Computed values

## TiIrO<sub>4</sub> (I-4m2, No. 119), [110] axis strained uniaxially by +2%
revPBE results
DOS within ~0.2 eV of E<sub>F</sub>: 0.611 states/eV per atom

## RuNiAl<sub>2</sub> (Cmmm, No. 65)
TPSS results
V/N: 12.6 Å3/atom